DFT results

The Bi_Hf defect in Co2HfSi2 [No. 139] (1 in 5) was studied in PET-OMAD-S (machine-learned potential), where its substitution energy E_sub equals 4.21 eV. Within r2SCAN, RuPt14Pd [No. 123] is found to have a cell parameter a of 5.546 Å and a unit-cell parameter c of 7.874 Å. Within HSEsol, Mg2Zn5Te7 [No. 44] is found to have a calculated max. energy gap near EF of 2.334 eV and a calculated HOMO-LUMO gap of 2.334 eV. In6AlP7 [C2] was studied in r2SCANh, where its calculated max. energy gap near EF equals 1.862 eV and its calculated HOMO-LUMO gap equals 1.862 eV.